DFT results

Calculations on the gas-phase dissociation BCpMe2⁺ → BMe2⁺ + Cp with ωB97M-V//ωB97X-D3(BJ) (remark: not checked against measurements) yield a ΔE_diss(0 K) of 1.57 eV.